{"compound": "In7Ga3", "space_group": "P-1", "method": "r²SCAN", "mean Bader charge (In) [e]": 0.10, "mean Bader charge (Ga) [e]": -0.23}
{"compound": "Ba3In2I8 (barium indium iodide)", "space_group": "C2/m", "method": "r²SCAN+rVV10", "mean Bader charge (Ba) [e]": 1.50, "mean Bader charge (In) [e]": 0.65, "mean Bader charge (I) [e]": -0.73}
{"compound": "CsAgPb2Cl6 (cesium silver lead chloride)", "space_group": "P1", "method": "r²SCAN+rVV10", "mean Bader charge (Cs) [e]": 0.88, "mean Bader charge (Ag) [e]": 0.62, "mean Bader charge (Pb) [e]": 1.33, "mean Bader charge (Cl) [e]": -0.69}
{"compound": "Ce2NSBr2", "space_group": "Pmc21", "method": "r²SCAN+rVV10", "mean Bader charge (Ce) [e]": 1.97, "mean Bader charge (N) [e]": -1.47, "mean Bader charge (S) [e]": -1.20, "mean Bader charge (Br) [e]": -0.64}